Computed values

a 2-atom Mg cluster on Si(100)-(2×1), with one H on each dimer atom, lowest form found, unreacted with the surface; DFT-PBEsol (remark: the same calculation in r2SCAN+rVV10 missed its lab check); E/atom above the bulk metal: 1.06 eV; E_b/n relative to isolated gas-phase atoms (positive = bound): 0.66 eV